DFT results

Compound  Symmetry  System  Functional  Paramagnetic bandgap E<sub>g</sub> calculated with DMFT [eV]  Largest persistent on-site moment along one axis in the paramagnetic DMFT solution [μ_B]  Largest unscreened (instantaneous) local moment along one axis within DMFT [μ_B]
NaNiO2  Cmcm  double counting: following, kelvin: 600  PBEsol+DMFT at 600 K, paramagnetic  0.2  1.0  1.35